DFT results

| Formula | Functional | Remark | Length of the breaking Al-Cl bond in the transition state [Å] | TS imaginary mode frequency with a frozen slab (absolute value) [cm-1] | net adsorbate charge at the transition state from Bader analysis [e] | ZPE(TS) − ZPE(reactant state) [eV] |
|---|---|---|---|---|---|---|
| surface reaction Al(CH3)2ClI* → Al(CH3)2I* + Cl* on the Al-terminated γ-TiAl(110) surface | rev-vdW-DF2 | a lower path, on which other bonds change too, may exist; a reactant or product has no intact minimum; further bonds break past the saddle | 3.26 | 33 | -0.91 | -0.02 |